Calculated properties

r²SCAN gives Zr6CuPb2 [P-62m] an energy of formation of -0.27 eV per atom.
strained cells' levels (r2SCAN, without spin-orbit coupling) gives Bi3InSe6 [R3m] an electrons' deformation potential of 3.5 eV.
r²SCAN predicts that KCa3Pd8 [R3m, no. 160] has a shear modulus of 38 GPa and a Young's modulus of 101 GPa.
Boltzmann equation in r2SCAN gives Y2PtSe [Cmcm, no. 63] a share of the lattice thermal conductivity that is tunnelling between modes at 300 K by the Boltzmann equation in r2SCAN of 3.68 % and a mean width of the phonons, as a share of their frequency, in r2SCAN at 300 K of 1.2 %.
HSE gives CaSiO3-walstromite a calculated band gap of 6.65 eV.
r2SCAN+rVV10 predicts that Sn4As3 [R3m, no. 160] has a density of 6.50 g/cm³, an energy above competing phases of 76 meV/atom, a cohesive energy of 3.30 eV/atom and a states at Fermi level of 0.32 per eV per atom.
r2SCAN0 gives NaCaP [P-62m, no. 189] a volume of 22.5 Å³ per atom.
r²SCAN gives Ba3O2Br [P21/m, no. 11] a volume of 34.0 Å³ per atom.